Compound	Symmetry	Method	Remark	Top optical phonon [cm-1]
orthorhombic Ga3BNP3	Amm2	PET-OMAD-S (machine-learned potential)	without LO-TO splitting	720